Calculated properties

compound, space group, case, functional, remark, result
H-covered GaN(0001)-2×2 with N adatoms, -, "reaction GeH4(g) + H* → GeH3* + H2(g) (exchange with a surface group; the molecule's H atom bonds to the surface group's H atom, and the rest of the molecule stays on the surface) at a surface N adatom, 1.05 nm² cell", transition-state theory on r2SCAN+rVV10, not checked against measurements, "log₁₀ of the rate of crossing the barrier from the gas, per free site, in s⁻¹, at p = 1 Torr and T = 700 °C -5.0; log₁₀ of the rate of crossing the barrier from the gas, per free site, in s⁻¹, at p = 1 Torr and T = 900 °C -3.6; log₁₀ of the rate of crossing the barrier from the gas, per free site, in s⁻¹, at p = 1 Torr and T = 1100 °C -2.5; log10 k_ads→TS (k in s⁻¹) at 700 °C 2.2"
"SiMe2(NMe2)2 adsorbed on hydroxylated bixbyite Y2O3(111), with 3.1 bridging OH per nm²", -, "coverage 0.52 per nm², intact", r2SCAN+rVV10, -, length of the shortest adsorbate-to-surface N-Y bond 2.75 Å; largest change in Si-N bond length on adsorption 0.053 Å; largest change in C-N bond length on adsorption 0.035 Å
TiI2 adsorbed on Si-terminated C49-TiSi2(021) (axes a < c < b), -, -, RPBE//rev-vdW-DF2, the same calculation in rev-vdW-DF2 missed its lab check, "ΔE_f (vs. Ti(s), HI(g), H2(g)) -3.33 eV"
(010)-oriented monoclinic HfO2 between two (001)-oriented TiN electrodes with O added at an areal density of 3.7 nm⁻², -, added O atom (bonded to 2 Hf at 2.03 to 2.17 Å and 2 Ti at 2.07 to 2.51 Å; 2.0 Å into the monoclinic HfO2(010) from the electrode's outer plane) at interstitial O (2.0 Å into the monoclinic HfO2(010) from the electrode's outer plane) in a stack, LAK ΔSCF on r2SCAN geometries, atoms' shifts narrowly missed their lab check; one small model of the interface; includes a wider rearrangement of the stack; the shift's zero is unsure by a few tenths of an eV, "O 1s BE shift (zero at the mean line of defect-free monoclinic HfO2(010), 3–5.5 Å from the metal) -0.74 eV"
dissociative electron attachment to gas-phase MoO2Cl2(OH2) producing MoO2Cl2⁻ and H2O, -, -, ωB97M-V//ωB97X-D3(BJ), not checked against measurements, thermochemical threshold E_th(0 K) -2.43 eV
ferroelectric orthorhombic HfO2, -, "(C_O + H_i) complex, in its lowest form at each charge", DD-r2SCAN, not checked against measurements, "lowest principal value of the force dipole tensor at defect charge q = +1, Fermi level at the top of the valence band (positive when it dilates the crystal) 3.4 eV; second-largest principal value of the elastic dipole tensor P_ij at q = +1 with the Fermi level at the valence band edge (positive sign for expansion) 8.4 eV; largest eigenvalue of the defect force-dipole tensor at charge +1, with the Fermi level at the valence band edge (positive when the defect expands the lattice) 16.1 eV"
solid Nb(C5H15N2Si)2(NHtBu)(NtBu) (C5H15N2Si has SMILES CN(C)[N-][Si](C)(C)C), -, "molecular crystal, space group P21/c, 4 formula units per primitive cell, an ordered model of a disordered crystal", r2SCAN-D4//rev-vdW-DF2, the same calculation in rev-vdW-DF2 missed its lab check on differences between like compounds, electronic energy change on sublimation (no vibrational terms) 113.0 kJ/mol; sublimation enthalpy at 298 K from the static energy with a −2RT correction 108.0 kJ/mol; D4 dispersion contribution to the static sublimation energy 85.8 kJ/mol
reaction of SiHCl3 with SiH4 to form SiH3SiCl3 and H2 in the gas phase, -, -, transition-state theory with Eckart tunneling on ωB97M-V//ωB97X-D3(BJ), not checked against measurements, log10 of the high-pressure-limit rate constant (cm³ molecule⁻¹ s⁻¹) at 100 °C -54.0; log10 of the high-pressure-limit rate constant (cm³ molecule⁻¹ s⁻¹) at 200 °C -45.6; log10 of the high-pressure-limit rate constant (cm³ molecule⁻¹ s⁻¹) at 300 °C -39.9; log10 of the high-pressure-limit rate constant (cm³ molecule⁻¹ s⁻¹) at 400 °C -35.9
reduced-density amorphous InGaZnO4 (ρ = 4.75 g cm⁻³), -, "Ga atom (bonded to 4 O at 1.83 to 1.88 Å), defect-free, quenched sample 1", HSE06 on r2SCAN geometries, such values missed their lab check; a learned potential made the glass, gallium-71 quadrupolar coupling C_Q -14.1 MHz
the reaction CH2NH* → CH2N* + H* on Si-terminated NiSi2(111), -, -, optB88-vdW//rev-vdW-DF2, the same calculation in rev-vdW-DF2 missed its lab check, activation energy from the adsorbed reactant 1.13 eV; transition-state energy referenced to the vapor-phase reactant -0.32 eV
gas-phase dissociative ionization e⁻ + SnMeBr2 → SnBr2⁺ + CH3 + 2 e⁻, -, -, CCSD(T)//ωB97X-D3(BJ), not checked against measurements, thermochemical threshold E_th(0 K) 10.51 eV
hafnium zirconium oxide HfZrO4, Pc, "point defect Ca_i, an ordered alloy, in the lowest form on its migration path", hybrid DFT (HSE06), depends on the cell's size; a rival form or path lies close; not checked against measurements, "lowest principal value of the force dipole tensor at defect charge q = +2, Fermi level at the top of the valence band (positive when it dilates the crystal) 24.4 eV; second-largest principal value of the elastic dipole tensor P_ij at q = +2 with the Fermi level at the valence band edge (positive sign for expansion) 26.8 eV; largest eigenvalue of the defect force-dipole tensor at charge +2, with the Fermi level at the valence band edge (positive when the defect expands the lattice) 31.4 eV"
OH-covered amorphous SiO2 (4.1 nm⁻²), -, "etch step (*O)SiF3 + HCl(g) → *OH + SiClF3(g) (HCl breaking the last Si-O back bond; once the site has reacted with 2 HF), at a site where one Si atom starts bonded to F at 1.56, F at 1.57, F at 1.57, O at 1.60 Å, 1.45 nm² cell", ωB97M-V//r2SCAN+rVV10 with a CCSD(T) cluster correction, "r2SCAN+rVV10 missed its lab check on barriers; one patch of a glass that a learned potential made; one site of one small amorphous model; the surface is metastable, as it has a lower form", energy barrier from the adsorbed state 1.54 eV; energy of the transition state relative to the isolated reactants 1.18 eV; reverse barrier from the adsorbed products 0.94 eV
beta-Ga2O3, C2/m, "point defect Fe_Ga, octahedral Ga site, charge +2, 3 unpaired electrons, no free-carrier scattering, 1e20 defects/cm³", r2SCAN + T-matrix and Boltzmann transport, this method missed its lab check on dopants that give free carriers; the defect's scattering is probably a little low; leaves out scattering by the defect's spin or reorientation; the change in the bonds probably reaches beyond the atoms calculated; the longest shear waves are probably too slow, mode-averaged phonon-defect scattering rate at 1 THz with only the interatomic force constants (IFCs) perturbed 0.51 ns⁻¹
Ge–O bond cleavage in Ge(OH)3-OSiH3 (a cluster model of SiGe oxide) by HBr in aqueous solution, -, "3 further explicit waters, etchant at 1 mol/L, its parts already together, associative path", ωB97M-V/SMD//B3LYP-D4, this method missed its lab check, ΔE_elec of the reactant complex vs. separated reactants -49.8 kJ/mol; electronic energy of the first transition structure (Ge–Br formation accompanied by 2 H transfers) measured from the reactants at infinite separation -16.2 kJ/mol; electronic energy of the intermediate adduct with respect to the isolated reactants -25.2 kJ/mol; electronic energy of the second saddle point (Ge-O breaking) relative to the separated-reactant asymptote -19.2 kJ/mol; electronic energy of the product complex relative to the isolated reactants -32.6 kJ/mol
Si substituting for Hf at the 180° domain wall on (010) in ferroelectric orthorhombic (Pca2_1) HfO2, -, "with the tetragonal pattern kept and the polar layers in register, charge 0, defect at (0, 0, 0) of the non-polar parent's cell, one defect per 53 Å² of wall", r2SCAN+rVV10, "not checked against measurements; the wall slides freely from some places; the wall is held partway through a step, so it depends on the defects' spacing", "binding energy between defect and domain wall, E_b > 0 for attraction 0.941 eV"